{"compound": "zirconium(IV) selenide", "space_group": "P42/nmc", "method": "DFT (LDA)", "volume [Å³/atom]": 22.8}
{"compound": "CCrNNb", "space_group": "P3m1", "method": "WC", "density of states within about 0.2 eV of the Fermi level [states/eV per atom]": 0.233, "mean Fermi velocity [10⁵ m/s]": 2.588}
{"compound": "TaNb3S8", "space_group": "P3m1", "system": "on the lattice of TaNb3Se8", "method": "DFT-PBE", "remark": "doubtful", "density of states within about 0.4 eV of the Fermi level [states/eV per atom]": 0.705}
{"compound": "AgTa", "space_group": "P4/nmm", "method": "DFT (LDA)", "density of states within about 0.2 eV of the Fermi level [states/eV per atom]": 0.807, "mean Fermi velocity [10⁵ m/s]": 3.994}
{"compound": "Ge2SbScTe5", "space_group": "P3m1", "system": "+2.4% biaxial strain in the (0001) plane", "method": "DFT (LDA)", "energy relative to the unstrained cell [meV/atom]": 8.874, "mean in-plane stress, positive in tension [GPa]": 2.068}
{"compound": "gallium sesquitelluride", "space_group": "Cc", "method": "DFT (LDA)", "volume [Å³/atom]": 29.7}
{"compound": "wurtzite aluminum monophosphide", "space_group": "P63mc", "method": "DFT-PBEsol", "transverse speed of sound in a polycrystal [km/s]": 4.339, "elastic Debye temperature [K]": 526.4, "experiment": "AlP (F-43m): Debye temperature 687 K (300 K)"}
{"compound": "Ga2LaO6Y", "space_group": "P3m1", "method": "WC", "remark": "doubtful: it includes the strain energy of another functional's geometry", "formation energy [eV/atom]": -2.48}
{"compound": "SnSi5", "space_group": "P-3m1", "method": "DFT-PBEsol", "density [g/cm³]": 3.243, "mean distance to the nearest neighbour [Å]": 2.391, "lattice constant a [Å]": 3.946, "lattice constant c [Å]": 19.68, "mean distance from the Sn site to its 4 nearest neighbours [Å]": 2.528}
{"compound": "Zr2GeSiO8", "space_group": "I-4", "system": "-2% biaxial strain in the (001) plane", "method": "HSE06@PBE", "calculated band gap [eV]": 6.40}
{"compound": "LuSbAs", "space_group": "C2", "method": "RPBE", "density of states within about 0.4 eV of the Fermi level [states/eV per atom]": 0.267}
{"compound": "N2OTi2", "space_group": "Cmc21", "system": "-3% axial strain in the [100] direction", "method": "DFT-PBE", "volume [Å³/atom]": 16.6}